formula; space group; functional; result
Mg4NiRh; P4/mmm, #123; DFT (r2SCAN); "interband ε2 (0.5 eV) 34; interband ε2 (0.75 eV) 23; interband ε2 (1 eV) 22; interband ε2 (1.25 eV) 22; interband ε2 (1.5 eV) 21; interband ε2 (2 eV) 12"
CsTl2Br2Cl; I4/mmm, #139; r2SCAN+rVV10; "mean Bader charge (Cs) 0.84 e; mean Bader charge (Tl) 0.68 e; mean Bader charge (Br) -0.70 e; mean Bader charge (Cl) -0.81 e"
Hf3Pd; P4/mmm; DFT (r2SCAN); volume 20 Å³ per atom
RuRh2Ga3; P4/mmm, #123; DFT (r2SCAN); energy of formation -0.6 eV per atom